{"formula": "Ir7NiSn2Ge2", "sg": "Cm", "xc": "SevenNet-l3i5 (machine-learned potential)", "transverse speed of sound in a polycrystal [km/s]": 1.744, "elastic Debye temperature [K]": 235.8}
{"formula": "In4TeS3", "sg": "Pm", "xc": "DFT (PBEsol)", "transverse speed of sound in a polycrystal [km/s]": 1.876, "elastic Debye temperature [K]": 211.3}
{"formula": "Ti2Pt6Cu3Ag", "sg": "Cm", "xc": "PET-OMAD-S (machine-learned potential)", "transverse speed of sound in a polycrystal [km/s]": 2.317, "elastic Debye temperature [K]": 319.4}
{"formula": "MgCdZn2Se2S2", "sg": "Cm", "xc": "MACE-MPA-0 (machine-learned potential)", "transverse speed of sound in a polycrystal [km/s]": 2.198, "elastic Debye temperature [K]": 253.5}
{"formula": "Pd4Ag3AuZn2", "sg": "Amm2", "xc": "r2SCAN meta-GGA", "transverse speed of sound in a polycrystal [km/s]": 1.971, "elastic Debye temperature [K]": 265.0}
{"formula": "AgTaSe2S", "sg": "Cmc21", "xc": "PET-OMAD-S (machine-learned potential)", "transverse speed of sound in a polycrystal [km/s]": 1.880, "elastic Debye temperature [K]": 233.4}
{"formula": "Nb4Pd9Pt3", "sg": "Cm", "xc": "PET-OMat-S (machine-learned potential)", "transverse speed of sound in a polycrystal [km/s]": 2.582, "elastic Debye temperature [K]": 343.9}
{"formula": "FeIn2S4", "sg": "I-42m", "xc": "DFT (PBEsol)", "transverse speed of sound in a polycrystal [km/s]": 2.074, "elastic Debye temperature [K]": 239.0}
{"formula": "Sc4AsTeSe3", "sg": "Cm", "xc": "PET-OMAD-S (machine-learned potential)", "transverse speed of sound in a polycrystal [km/s]": 2.826, "elastic Debye temperature [K]": 329.4}
{"formula": "V3IrRh", "sg": "Cmmm", "xc": "MACE-MPA-0 (machine-learned potential)", "transverse speed of sound in a polycrystal [km/s]": 2.467, "elastic Debye temperature [K]": 345.7}
{"formula": "BeZn3TeS3", "sg": "R3m", "xc": "PET-MAD-S 1.6 (machine-learned potential)", "transverse speed of sound in a polycrystal [km/s]": 2.865, "elastic Debye temperature [K]": 348.8}
{"formula": "Ta2Ti3NbW8Cr2", "sg": "Pm", "xc": "PET-OMat-S (machine-learned potential)", "transverse speed of sound in a polycrystal [km/s]": 2.055, "elastic Debye temperature [K]": 273.9}
{"formula": "RuWNiCuAl4", "sg": "Fmm2", "xc": "DFT (PBEsol)", "transverse speed of sound in a polycrystal [km/s]": 3.208, "elastic Debye temperature [K]": 449.6}
{"formula": "ReMo2WB8", "sg": "Pm", "xc": "PET-MAD-S 1.6 (machine-learned potential)", "transverse speed of sound in a polycrystal [km/s]": 4.386, "elastic Debye temperature [K]": 692.7}
{"formula": "Mn2Fe2PdPt5Ni6", "sg": "Fmm2", "xc": "PET-OMat-S (machine-learned potential)", "transverse speed of sound in a polycrystal [km/s]": 2.607, "elastic Debye temperature [K]": 366.4}
{"formula": "MgHgS2", "sg": "Pna21", "xc": "DFT (PBEsol)", "transverse speed of sound in a polycrystal [km/s]": 1.806, "elastic Debye temperature [K]": 210.5}
{"formula": "Hf5ZrZn2O2", "sg": "Amm2", "xc": "MACE-MPA-0 (machine-learned potential)", "transverse speed of sound in a polycrystal [km/s]": 2.392, "elastic Debye temperature [K]": 313.6}
{"formula": "Cu3AgBi2O6", "sg": "P21/c", "xc": "r2SCAN meta-GGA", "transverse speed of sound in a polycrystal [km/s]": 1.571, "elastic Debye temperature [K]": 221.1}
{"formula": "Zn4P2BrCl", "sg": "I-4", "xc": "r2SCAN meta-GGA", "transverse speed of sound in a polycrystal [km/s]": 2.073, "elastic Debye temperature [K]": 245.2}
{"formula": "ScMnGe", "sg": "I4/mmm", "xc": "DFT (PBEsol)", "transverse speed of sound in a polycrystal [km/s]": 3.358, "elastic Debye temperature [K]": 441.1}
{"formula": "Cs2ZnSnTeSe3", "sg": "Cm", "xc": "PET-OMat-S (machine-learned potential)", "transverse speed of sound in a polycrystal [km/s]": 1.323, "elastic Debye temperature [K]": 133.0}
{"formula": "TaNb2Mo9", "sg": "Immm", "xc": "r2SCAN meta-GGA", "transverse speed of sound in a polycrystal [km/s]": 3.220, "elastic Debye temperature [K]": 424.4}
{"formula": "BaSr5N3H3", "sg": "P31m", "xc": "DFT (PBEsol)", "transverse speed of sound in a polycrystal [km/s]": 2.343, "elastic Debye temperature [K]": 288.1}
{"formula": "Co5RhNi5", "sg": "P1", "xc": "MACE-MPA-0 (machine-learned potential)", "transverse speed of sound in a polycrystal [km/s]": 3.439, "elastic Debye temperature [K]": 507.9}